DFT results

Ca2PdCuP2 [P-6m2], +1% biaxial strain in the (0001) plane by DFT (LDA) → atomic volume 18 Å3/atom
SrMg2Hg2 [I4/mmm] by HISS → atomic volume 27 Å3/atom